| Crystal | Space group | Case | Theory | Remark | Result |
|---|---|---|---|---|---|
| HfRu2IrO8 | C2/m | - | DFT-PBE | - | smallest first-neighbour distance of iridium 2.009 angstrom; maximum distance from Ir to its first-shell neighbors 2.038 angstrom |
| Ir2PtNiSi4 | Pm | - | DFT-r2SCAN | - | smallest first-neighbour distance of iridium 2.350 angstrom; maximum distance from Ir to its first-shell neighbors 2.955 angstrom |
| IrPtNi2Si4 | Pm | - | DFT-PBE | - | smallest first-neighbour distance of iridium 2.340 angstrom; maximum distance from Ir to its first-shell neighbors 2.855 angstrom |
| Ti4Ir7Co | C2/m | - | DFT-PBEsol | - | smallest first-neighbour distance of iridium 2.399 angstrom; maximum distance from Ir to its first-shell neighbors 3.029 angstrom |
| IrPtSi2 | P21/m | - | DFT-PBE | - | smallest first-neighbour distance of iridium 2.409 angstrom; maximum distance from Ir to its first-shell neighbors 3.031 angstrom |
| NbRu2IrO8 | Imm2 | at 10 gigapascals | DFT-r2SCAN | doubtful | smallest first-neighbour distance of iridium 1.955 angstrom |